First-principles data

With ωB97M-V//r2SCAN+rVV10, we obtain for the etch step (*O)2(*S)SiF + HF(g) + NH3(g) → (*O)(*S)SiF2 + *OH + NH3(g) (HF breaking the Si-O back bond, with NH3 as the proton's relay; S in place of one of the site's O neighbours) on silanol-terminated alpha-cristobalite SiO₂ (101) surface, 4.9 OH nm⁻², all single silanols (periodic surface cell, 1.63 nm² in area) (remark: r2SCAN+rVV10 missed its lab check on barriers; a better way to the gas may need less; a higher saddle may lie on the way; the saddle covers only a later part of the step) an overall barrier (largest rise from any state to a later one, desorption included) of 1.57 eV.
Calculations on the etch step (*Ge)GeF3 + HF(g) + HF(g) → *GeH + GeF4(g) + HF(g) (HF breaking the last Ge-Ge back bond, with a second HF as the proton's relay; once the site has reacted with 2 HF) on (111)-oriented germanium in which every top surface atom carries one H atom (simulation box with 1.25 nm² in-plane area) with HSE06-D3(BJ)//r2SCAN+rVV10 with a ωB97M-V cluster correction (remark: r2SCAN+rVV10 missed its lab check on barriers; a better way to the gas may need less; other bonds change too; the product probably lies well above its usual form) yield an overall barrier (largest rise from any state to a later one, desorption included) of 2.48 eV.
Calculations on outward diffusion of O at the Ru(10-11) surface (1.5 O atoms/nm², from its most stable site up to 2.15 Å deep to that on the surface) with RPBE on rescaled rev-vdW-DF2 geometries (remark: the same calculation in rev-vdW-DF2 missed its lab check) yield an overall barrier (without zero-point energy) of 0.05 eV.
With rev-vdW-DF2//r2SCAN+rVV10, we obtain for the reaction O-H* + ZnCl2 → O-ZnCl* + HCl (first ligand exchange) on hydroxylated monoclinic HfO2(-111), with 2.3 terminal OH and 2.3 bridging OH per nm² (1.31 nm² cell) (remark: r2SCAN+rVV10 missed its lab check on barriers; the path ends above the lowest product, and the step's own rise may be far lower) an overall barrier (largest rise from any state to a later one, desorption included) of 2.63 eV.
Calculations on outward S diffusion at the C49-TiSi₂(021) surface with Si termination (axes a < c < b, 1.2 S atoms/nm², from its most stable site 2.37 to 4.73 Å deep to that up to 2.37 Å deep) with RPBE on rescaled rev-vdW-DF2 geometries (remark: not checked against measurements; the real surface would probably be partly covered by its own adatoms; metastable, as a structure with a displaced host atom lies over 1 eV lower) yield an overall barrier (without zero-point energy) of 0.93 eV.
With RPBE on rescaled rev-vdW-DF2 geometries, we obtain for diffusion of subsurface H toward the stepped Rh(211) surface (1.4 H atoms/nm², from the lowest-energy site at a depth of 2.15–4.3 Å to the lowest-energy site within 2.15 Å below the surface) (remark: the same calculation in rev-vdW-DF2 missed its lab check) an overall barrier (without zero-point energy) of 0.40 eV.